Computed values

HfZr4Se7Te3 (P3m1) was studied in DFT (LDA), where its DOS within ~0.4 eV of EF equals 0.249 states/eV per atom. The (1 0 0) facet of Sc5AsSe5 (No. 12) (film thickness 5.7 Å) was studied in DFT-HSE06 (remark: doubtful: it includes the strain energy of another functional's geometry), where its surface energy per unit area equals 1.34 J/m².